Crystal & Space group & Method & Remark & Result \\
\hline
cubic V$_{2}$MoRu & Fm$\bar{3}$m & vdW-DF2 & - & DOS within ~0.2 eV of E$_{F}$ 0.656 states/eV per atom \\
monoclinic In$_{2}$PbBi$_{2}$ & C2/m & HSE06 & doubtful & DOS within ~0.2 eV of E$_{F}$ 0.340 states/eV per atom \\
rhombohedral NiAu$_{2}$In$_{4}$ & R$\bar{3}$m & r2SCAN & - & DOS within ~0.2 eV of E$_{F}$ 0.400 states/eV per atom \\
tetragonal Y$_{2}$HfIn$_{3}$ & P4/mmm & PBEsol & - & DOS within ~0.2 eV of E$_{F}$ 0.874 states/eV per atom; Voigt–Reuss–Hill shear modulus 38.23 GPa; Hill-averaged Young's modulus 98.18 GPa; elastic constant C$_{11}$ 104.8 GPa; elastic constant C$_{12}$ 51.89 GPa; elastic constant C$_{13}$ 65.18 GPa \\